Ga₅SiTe₄ (I4/m) by HSE → computed band gap 0.00 eV
Nb₆MnMg (Pm3̄), uniaxially strained by -0.8% along [111] by r2SCAN+SOC → computed band gap 0.00 eV
Na₄UO₅ (I4/m) by PBEsol+SOC → computed band gap 1.83 eV
GeBi₂Sb₂Te₇ (P3̄m1) by GW (G₀W₀@r2SCAN) → computed band gap 0.69 eV
C₈H₄Cl₂N₂ (C2/c), under 1 GPa pressure by rVV10 → computed band gap 2.30 eV
Se (C222₁), uniaxially strained by +0.5% along [100] by evGW0@r2SCAN → computed band gap 1.79 eV; vs experimental value: unstrained Se (gray, helical chains, P3121): band gap 1.84 eV
Ba₃Mn₂S₆ (I4/mmm), AFM, alternating (100) planes by GGA-PBEsol → computed band gap 0.00 eV
Cu2NbVO6 (R3), -3% uniaxial strain along [0001] by rev-vdW-DF2 → computed band gap 0.74 eV
CBr₂OS (P2₁/c) by LDA → computed band gap 2.10 eV
Zn3P2O8 (P-1), -2.25% uniaxial strain along [010] by B3PW91 → computed band gap 5.57 eV
ScIn₂Se₄ (R3̄m) by MGGAC → computed band gap 0.00 eV
VIn₃O₆ (R3), AFM, alternating (101̄1) planes by GGA-PBEsol → computed band gap 0.00 eV
Ni₃Zn₃Ga₂ (Pmmm) by r2SCAN+rVV10 → computed band gap 0.00 eV
Ir₅Cu (P4/mmm) by LDA → computed band gap 0.00 eV
SbInO₃ (Pnma) by sX-LDA → computed band gap 2.64 eV
InGa₃BP₅ (R3m), biaxially strained by -1.5% in the (112̄0) plane by GW (G₀W₀@r2SCAN) → computed band gap 0.82 eV
LaAgTiO₄ (P4/nmm), under 12 GPa pressure by B1WC → computed band gap 3.14 eV
Bi3Se4 (R-3m), +2% uniaxial strain along [0001] by rev-vdW-DF2 → computed band gap 0.00 eV
ScPdAs₂ (P4/nmm) by HISS → computed band gap 0.00 eV
AgGaSO (P1), P1 chemical order, 55% hetero-pairs by TASK (remark: doubtful: a label or description may not fit the structure that was computed) → computed band gap 1.81 eV
Zr₂Ti₄GeAs₂ (Amm2), biaxially strained by +3% in the (001) plane by LAK → computed band gap 0.00 eV
Tl₂CdGeO₄ (I4̄), keeping the K₂CdGeO₄ lattice by GGA-PBEsol → computed band gap 1.81 eV
K2PtBr6 (P4/mnc), +1.5% biaxial strain in the (001) plane by HSE06@PBE → computed band gap 2.31 eV
Fe₄AuGeC₂ (P6̄m2) by HISS → computed band gap 0.00 eV